Computed values

crystal	case	theory	remark	minimum non-bonding H···H separation, adsorbate to surface [Å]	largest change in Br-H bond length on adsorption [Å]
HBr adsorbate on GaN(0001) with H atop three out of four surface Ga atoms	intact molecule, surface coverage 0.95 nm^-2	r2SCAN+rVV10	the slab has an unscreened polarization field; at best metastable, as a reacted form is lower in r2SCAN+rVV10	1.76	0.013